First-principles data

PbZrSr2O6 [P4/mmm, no. 123]
functional: DFT-PBE
remark: without LO-TO splitting
highest-frequency Γ mode without LO–TO splitting: 717 cm-1

MoVTa2P4 [Pm, no. 6], uniaxially strained by +1% along [010]
functional: DFT-PBE
length of lattice vector a: 5.797 Å
unit cell dimension b: 3.345 Å
unit-cell parameter c: 6.317 Å
crystallographic density D_x: 8.575 g/cc
mean nearest-neighbour distance: 2.450 Å
shortest bond length from P to its first coordination sphere: 2.412 Å